With RPBE on r2SCAN geometries, we obtain for Au migration by the vacancy mechanism in Ni2Al3 in P-3m1 (on Al's site, paired with a vacancy of Al) (remark: not checked against measurements; activation energies built on it missed their lab check) an in-plane migration barrier, (001) plane of 0.94 eV, an upper bound on the 3D migration barrier of 1.62 eV and an E_saddle,max (solute hops) − E_min (solute–vacancy pair) of 0.94 eV.
With optB86b-vdW on r2SCAN geometries, we obtain for vacancy-mediated migration of Cd in Re in P6₃/mmc, hexagonal (substitutional on the Re site, paired with V_Re) (remark: not checked against measurements) an in-plane migration barrier, (001) plane of 1.81 eV, an upper bound on the 3D migration barrier of 1.96 eV, an E_saddle,max (solute hops) − E_min (solute–vacancy pair) of 1.13 eV and a binding energy of the solute–vacancy pair (positive values mean binding) of 0.37 eV.
With RPBE on r2SCAN geometries, we obtain for vacancy-mediated migration of Y in MoN in Pnma, orthorhombic (Mo-site substitution plus Mo vacancy, b < c < a cell convention) (remark: not checked against measurements; the perfect host can distort, which makes this less sure; a structure wasn't relaxed in its final electronic state; activation energies built on it missed their lab check) an Em along [010] of 3.22 eV, an upper-bound migration barrier for diffusion in the (100) plane of 3.34 eV, an upper bound on the 3D migration barrier of 3.56 eV and an E_saddle,max (solute hops) − E_min (solute–vacancy pair) of 0.89 eV.
With RPBE on r2SCAN geometries, we obtain for Li diffusing interstitially in ZrB₂ in P6/mmm, hexagonal (remark: not checked against measurements) an in-plane migration barrier, (001) plane of 0.97 eV and a migration energy for three-dimensional diffusion of 1.82 eV.